Calculated properties

full matrix elements in PBEsol, on HSE06's bands run on cubic perovskite MgKH₃, carriers: holes finished: hole mobility μh (full matrix elements) = 200 cm²/(V s)
full matrix elements in PBEsol, on HSE06's bands run on sodium lithium hydride (NaLi₂H₃) [P3̄m1], carriers: holes finished: hole mobility μh (full matrix elements) = 17 cm²/(V s)
full matrix elements in PBEsol, on HSE06's bands run on CsCl-type KH [Pm3̄m], carriers: holes finished: hole mobility μh (full matrix elements) = 220 cm²/(V s)
full matrix elements in PBEsol, on HSE06's bands run on W2B2Se5S [P3m1], carriers: holes finished: hole mobility μh (full matrix elements) = 620 cm²/(V s)